Q: What does hybrid DFT (HSE06) give for a (0001) slab of calcium iridate (space group R-3) (9.7 Å film)?
A: The net magnetic moment is 0.2 μB per atom.